[HSE06] monoclinic InScK2O4 in P2/m, N atom occupying an O lattice site (next to 2 In and 1 Sc), 1/16 substitution: computed largest spacing between adjacent energy levels near the Fermi level = 2.227 eV, computed HOMO-LUMO energy gap ΔEHL = 2.227 eV, net magnetic moment of the simulation cell (spin only) = 1 μ_B, largest local magnetic moment (spin contribution) = 0.744 μ_B
[TASK] trigonal Na2K3RbAs2 in P3m1, neutral Na vacancy (site 2 of 2), 32 atoms per supercell: computed largest spacing between adjacent energy levels near the Fermi level = 1.864 eV, computed HOMO-LUMO energy gap ΔEHL = 0.000 eV
[HSEsol] BaPdNiO4 in Imma: computed largest spacing between adjacent energy levels near the Fermi level = 2.076 eV, computed HOMO-LUMO energy gap ΔEHL = 2.076 eV, largest local magnetic moment (spin contribution) = 1.720 μ_B
[GW (G0W0 from r2SCAN)] tetragonal YLiF4 in I41/a: computed largest spacing between adjacent energy levels near the Fermi level = 11.72 eV, computed HOMO-LUMO energy gap ΔEHL = 11.72 eV; vs lab value: band gap = 10.0 eV (scheelite)
[HSE06] WMo3S6Te2 in Pm: computed largest spacing between adjacent energy levels near the Fermi level = 1.265 eV, computed HOMO-LUMO energy gap ΔEHL = 1.265 eV
[rVV10] rhombohedral SnTlCl3 in R-3, In atom occupying a Sn lattice site, 1/6 substitution: computed largest spacing between adjacent energy levels near the Fermi level = 1.552 eV, computed HOMO-LUMO energy gap ΔEHL = 0.229 eV
[r2SCAN0] MgCu2SiSe4 in Pmn21: computed largest spacing between adjacent energy levels near the Fermi level = 3.159 eV, computed HOMO-LUMO energy gap ΔEHL = 3.159 eV
[HSE06] ilmenite-type CuVO3 in R-3, Sr substituting for V, 1 in 8 (remark: doubtful): computed largest spacing between adjacent energy levels near the Fermi level = 0.867 eV